Calculations on the GaNi(100) surface in Pm-3m (17.3 Å slab, with a stepped cut in a cell of 4.07 × 4.07 Å) with DFT (r2SCAN) (remark: r2SCAN probably overstates the clean faces' magnetism) yield a vacuum work function of 4.2 eV.
Calculations on cleavage through a sheet of Re on Co sites in the (111) plane of CoSi2 in Fm-3m (fluorite-type structure, 2.05 Re per nm² or 1 per 4 primitive cells of the plane, neutral cell, cut between atomic planes 1.53 Å apart, with Si outermost on both sides, with Re on the relaxed surface after cleaving) with DFT (r2SCAN) yield a vacuum work function (of the face with Re) of 5.0 eV.